We ran DFT-LDA on a Sc dopant on an Al site (site 2 of 5) in titanium trialuminide (I4/mmm, tetragonal) (doped with 8.33% scandium) and found that its electronic density of states near the Fermi level (within about 0.4 eV) is 0.546 states/eV per atom.
When the (11-20) surface of TaW3N4 (P-6m2) (5.7 Å film) is calculated with GGA-PBEsol, the electronic density of states near the Fermi level (within about 0.2 eV) is 0.488 states/eV per atom.
When CsCl-type GdCu(110) surface (7.3 Å thick layer) is calculated with HSEsol, the total magnetic moment per atom is 3.9 Bohr magnetons per atom.
We ran HSE on a (100)-oriented film of ordered Hf0.5Zr0.5Zn2 (approximately 8 Å in thickness, {11-20}-oriented in the parent hexagonal frame, mercury in place of the outermost zinc) (remark: doubtful: this k-mesh is coarse for a metal) and found that its vacuum work function is 4.9 eV.
We ran HSE on an Ag dopant on an In site in CuIn2Bi2 (C2/c, monoclinic) (1 out of 12) (remark: doubtful) and found that its substitutional energy is 0.3 eV.
We ran HSE on FeCoPt4Ni2(100) surface (I4/mmm, tetragonal) (5.7 Å thick layer) and found that its vacuum work function is 4.8 eV.
When WMoGe2Si2 (Amm2, orthorhombic) is calculated with r²SCAN, the electronic density of states near the Fermi level (within about 0.4 eV) is 0.146 states/eV per atom.
We ran GGA-PBEsol on the (110) surface of NiMoO4 (Cmcm) (4.7 Å film) and found that its maximum site-projected spin moment is 1.475 Bohr magnetons.
We ran r²SCAN on Os substituting for Fe in Ta3W2Fe (P4/mmm) (1 in 4) and found that its electronic density of states near the Fermi level (within about 0.4 eV) is 0.625 states/eV per atom, its electron spin polarization in an energy window around EF is 19.56 %, its total magnetization of the cell is 2.753 Bohr magnetons and its maximum site-projected spin moment is 1.865 Bohr magnetons.
When Ti4AuAg (P4/mmm, tetragonal) is calculated with WC, the electronic density of states near the Fermi level (within about 0.4 eV) is 0.791 states/eV per atom.
When a Sn dopant on an Au site in L12-ordered Au3Cu (1 out of 24) is calculated with PET-OMAD-S (machine-learned potential), the substitutional energy is 0.0 eV.
When C substituting for B in ZrCo2BSi (I4mm) (1 in 5) is calculated with GAM (remark: doubtful: the average over energy may be far from the value at the Fermi level itself, and can even change the other way), the electronic density of states near the Fermi level (within about 0.4 eV) is 0.587 states/eV per atom.
When Ti3Ru2Cu(101) surface (P4/mmm, tetragonal) (8.7 Å thick layer) is calculated with HSEsol (remark: doubtful: it includes the strain energy of another functional's geometry), the specific surface energy is 2.9 J/m^2.
When neutral interstitial Al in ordered In0.375Al0.625P (R3m, rhombohedral) (48-atom supercell) is calculated with r²SCAN, the maximum host-atom displacement Δr_max is 0.212 Å.
We ran DFT-LDA on TiGa2F8 (C2/m, monoclinic) (remark: doubtful) and found that its conduction-band effective mass is 2.64 mₑ.
We ran r²SCAN+rVV10 on a Pb dopant on an Ag site in FrAg2CuSe2 (C2/m, monoclinic) (1 out of 8) and found that its total magnetization of the cell is 1 Bohr magnetons and its maximum site-projected spin moment is 0.268 Bohr magnetons.
We ran r²SCAN+rVV10 on NbCoB2(010) surface (Pnma, orthorhombic) (7.9 Å thick layer) and found that its specific surface energy is 3.7 J/m^2.
When Ca2LaAu2 (P4/mbm, tetragonal) is calculated with HSE, the calculated electronic band gap is 0.0 eV.
We ran HSE on Sr9LaPd4In2 (P1, triclinic) (near configuration) (remark: doubtful: it includes the strain energy of another functional's geometry) and found that its defect–defect interaction energy (negative if attractive) is 0.104 eV.
We ran AM05 on Pd2InO4 (C2/c, monoclinic) and found that its electronic density of states near the Fermi level (within about 0.4 eV) is 0.370 states/eV per atom.
When Si substituting for Sn in cubic BaSnO3 (Pm-3m) (1 in 8) is calculated with r²SCAN, the substitutional energy is -1.3 eV.
We ran r²SCAN on Pt5Cu (C2/m, monoclinic) and found that its E_form is -0.1 eV/atom.
When an In dopant on a Ga site in HfCuGaAl (Pmmm, orthorhombic) (1 out of 8) is calculated with HISS, the electronic density of states near the Fermi level (within about 0.4 eV) is 0.248 states/eV per atom.
We ran HISS on the (11-20) surface of HfAuZn4 (P6/mmm) (6.4 Å film) (remark: doubtful: it includes the strain energy of another functional's geometry) and found that its specific surface energy is 1.4 J/m^2.